DFT results

r2SCAN+SOC predicts that the (110) face of Zr4PtCu (No. 123) (9.3 Å thick layer) has a work function φ of 3.77 eV.
vdW-DF-cx gives Au6AgIn2 (P42/mnm) (remark: doubtful: it includes the strain energy of another functional's geometry) a ΔEf of -0.12 eV per atom.
DFT-r2SCAN predicts that Zn substituting for Ga (site 3 of 7) in Ga7P5Sb2 (Cm) (1 in 21) has an energy of substitution of -0.05 eV.
DFT-r2SCAN gives the neutral point defect P_As (next to 3 Ga and 1 In) in InGa2PAs2 (No. 8) (36-atom cell, chemical potentials of the pure elements) a formation energy of -0.04 eV.
MS1 predicts that a neutral Hf-on-Zr antisite in HfZr2V2N5 (R-3m) (40-atom cell) has a DOS within ~0.4 eV of EF of 0.434 states/eV per atom, a spin polarization P close to the Fermi level of 38.66 %, a total magnetic moment per cell of 14 μB and a highest spin moment of any atom of 1.920 μB.
DFT-r2SCAN gives the (11-20) face of YHf2N3 (No. 164) (6.5 Å thick layer) a work function φ of 3.08 eV.
DFT-HSE06 predicts that the (10-10) surface of Ti3N (R-3c) (4.4 Å film) (remark: doubtful: it includes the strain energy of another functional's geometry) has an E_surf of 2.45 J/m^2.
DFT-HSE06 gives the (001) face of CsTiTe2 (No. 15) (5.9 Å thick layer) a highest spin moment of any atom of 0.956 μB.
DFT-PBEsol gives the (001) surface of Gd2SCl4 (C2/c) (6.8 Å film) a net magnetic moment μ of 2.00 μ_B/atom.
AM05 gives the neutral point defect Pt_i in La6IrCoPt2 (No. 146) (30-atom cell, chemical potentials of the pure elements) (remark: doubtful: it includes the strain energy of another functional's geometry) a formation energy of -1.81 eV.
DFT-r2SCAN predicts that the point defect W_Nb (site 1 of 5) in Nb14ZnSn (No. 123) (site fraction 1/28) has a unit-cell parameter a of 6.610 Å, a c of 6.588 Å, an average distance from the dopant site to its 8 nearest neighbors of 2.769 Å and a volume change per atom of -0.338 %.
DFT-r2SCAN gives Sr2PoS (No. 123) a K0 of 38 GPa.
DFT-r2SCAN gives the (11-20) face of BaPdAg2 (No. 166) (4.6 Å thick layer) a ⟨dNN⟩ of 2.845 Å, a distance between the top and bottom atomic planes of the slab of 3.112 Å and a separation of the closest pair of atoms of 2.734 Å.
DFT-PBEsol predicts that the neutral point defect Co_Ga (12-fold site) in Co5Ga6 (No. 12) (33 atoms/cell) has a DOS within ~0.4 eV of EF of 0.642 states/eV per atom, a spin polarization P close to the Fermi level of -14.15 %, a total magnetic moment per cell of 2.749 μB and a highest spin moment of any atom of 1.568 μB.
DFT-HSE06 gives the (100) face of CuIn (No. 87) (9.4 Å thick layer) a DOS within ~0.2 eV of EF of 0.401 states/eV per atom.
DFT-PBEsol gives the neutral point defect Vac_Mg in Sr3MgP (No. 221) (40 atoms/cell) a DOS within ~0.4 eV of EF of 0.900 states/eV per atom.
DFT-r2SCAN gives the neutral point defect Vac_In (site 1 of 3) in Mg2In5Bi (No. 55) (32 atoms/cell) a DOS within ~0.4 eV of EF of 0.428 states/eV per atom.
DFT-r2SCAN predicts that Cu3AgCd2I8 (No. 5) has a ΔEf of -0.57 eV per atom.
PET-MAD-S 1.6 (machine-learned potential) gives LaAu2Zn2 (I4/mmm) a second-order elastic constant C44 of 27.14 GPa and an isotropic Poisson ratio (VRH) of 0.424.
DFT-HSE06 predicts that a neutral Ga-on-Pd antisite in MgPdGa (P-6m2) (36-atom cell, from the pure elements) (remark: doubtful: it includes the strain energy of another functional's geometry) has a formation energy of 1.57 eV.
DFT-r2SCAN predicts that Ta substituting for Al in ScAlO3 perovskite (Pnma) (12.5% Ta) has a computed largest energy gap near the Fermi level of 3.681 eV and a computed occupied-unoccupied gap of 0.873 eV.
r2SCAN+SOC gives the (110) face of ScIrCoIn (No. 216) (4.4 Å thick layer) a highest spin moment of any atom of 1.681 μB and a largest orbital moment magnitude on any atom of 0.076 μB.
OFR2 predicts that Ca2NiZn7 (No. 115) (remark: doubtful) has a DOS within ~0.4 eV of EF of 0.458 states/eV per atom.
DFT-r2SCAN predicts that a sheet of AsSe2 has a unit-cell parameter a of 3.878 Å, a unit-cell edge length b of 15.16 Å and a thickness between the outermost atoms of 3.076 Å.
DFT (LDA) gives Mg8Ga2SnPb (No. 139) a ΔEf of -0.14 eV per atom.
BEEF-vdW gives SrCaIrPtSn4 (No. 38) a ΔEf of -0.61 eV per atom.
DFT-PBEsol predicts that the (010) face of La3Ru2Cu4 (No. 12) (4.2 Å thick layer) has a DOS within ~0.2 eV of EF of 0.694 states/eV per atom.
PET-OMAD-S (machine-learned potential) predicts that the point defect Sn_Ti in TiPd2 (No. 139) (site fraction 1/9) has an energy of substitution of 0.20 eV.
DFT-PBEsol predicts that Ag4TiTe4 (No. 121) has a computed band-gap energy of 0.97 eV.
SOGGA predicts that the (100) face of Cs3PtO4 (No. 139) (13.5 Å thick layer) has a work function φ of 4.01 eV.
DFT-HSE06 gives the (11-20) surface of CaSnO3 (R-3) (8.3 Å film) a conduction band minimum below the vacuum level of 3.49 eV.
DFT-r2SCAN gives a neutral N vacancy (site 3 of 3) in Ti2W3N5 (P-6m2) (40-atom cell) an average outward breathing displacement of the defect's nearest neighbours of -0.033 Å and a maximum host-atom displacement Δr_max of 0.036 Å.